DFT results

LiSbZn in P6<sub>3</sub>mc, -2.4% uniaxial strain parallel to [010] by DFT-LDA => calculated E<sub>gap</sub> 0.3 eV
Co<sub>2</sub>GeNiSi in P-6m2, +3% biaxial strain parallel to (0001), zero out-of-plane strain by DFT-LDA => calculated E<sub>gap</sub> 0.0 eV
S<sub>3</sub>SnSr in R3m, pressurized to 6 GPa by HSE06@PBE => calculated minimum direct energy gap 1.348 eV
ZrSnS4 in P-3m1 by GGA-PBE => electron effective mass m* 0.48 m0
GaNbO<sub>4</sub> in P2<sub>1</sub>/c by GGA-PBEsol => hole effective mass (harmonic mean over directions) 1.500 m0
NbW<sub>6</sub> in C2/m, +3% isotropic strain within the (001) plane by GFN1-xTB (tight binding) => strain energy 51.02 meV/atom, average in-plane normal stress (+ tensile, − compressive) 14.75 GPa
AsGaP<sub>2</sub>, 2D sheet, -0.75% uniaxial strain along the shortest lattice vector by HSE06@PBE => calculated minimum direct energy gap 1.099 eV
Ba<sub>2</sub>O<sub>6</sub>PbZr in Fm-3m, -3% isotropic strain within the (001) plane by r²SCAN+rVV10 => electron effective mass m* 0.37 m0